DFT results

According to r2SCAN, SrLa2Pt2 (P4/mbm) has a permittivity at 633 nm (ε1) of -4.8 and a permittivity at 633 nm (ε2) of 12.

At the r2SCAN level, LaAgGa$_{3}$ (I-4m2) shows a permittivity at 633 nm (ε1) of 5.3 and a permittivity at 633 nm (ε2) of 24.

According to r²SCAN+rVV10, BaNi (P6$_{3}$/mmc) has a permittivity at 633 nm (ε1) of 3.4 and a permittivity at 633 nm (ε2) of 13.

At the r2SCAN level, PdCuSn$_{2}$ (P-3m1) shows a permittivity at 633 nm (ε1) of -16 and a permittivity at 633 nm (ε2) of 25.

According to r2SCAN, Mg$_{14}$HfBi (P-6m2) has a permittivity at 633 nm (ε1) of -20 and a permittivity at 633 nm (ε2) of 24.

According to r2SCAN, Hf$_{4}$MnPd (P4/mmm) has a permittivity at 633 nm (ε1) of -1.2 and a permittivity at 633 nm (ε2) of 22.

At the r²SCAN+rVV10 level, Y$_{4}$IrTe$_{2}$S (P2/m) shows a permittivity at 633 nm (ε1) of 7.8 and a permittivity at 633 nm (ε2) of 4.0.

According to r2SCAN, Pt$_{7}$Ge$_{2}$Sb (I4/mmm) has a permittivity at 633 nm (ε1) of -6.9 and a permittivity at 633 nm (ε2) of 23.